First-principles data

amorphous InGaZnO4 (cooled at 3 K/ps), O atom (bonded to 1 In and 2 Ga; 2.56 Å from the defect) at interstitial H (charge -1; as H on metal; nearest metals In at 1.8 Å, Ga at 1.9 Å, Ga at 2.5 Å, Ga at 2.8 Å and In at 3.8 Å)
functional: LAK on r²SCAN geometries
remark: such values missed their lab check; a learned potential made the glass; usually not the lowest form at this charge; includes a lasting rearrangement of the glass
oxygen-17 quadrupolar coupling C_Q: 5.74 MHz